DFT results

Cu2 Ni1 Ti1 in P21/m (biaxially strained by +0.5% in the (001) plane) was studied in HSE, where its calculated band gap equals 0.00 eV.
Within HSEsol, Co6 Pt3 Rh1 in P3m1 is found to have a calculated band gap of 0.00 eV.
Within PBEsol+D3, K3 O4 Sb1 in Imm2 is found to have a calculated band gap of 2.40 eV.
LaAgSbF in P4/nmm (on the lattice of LaAgAsF) was studied in HSE, where its calculated band gap equals 0.00 eV.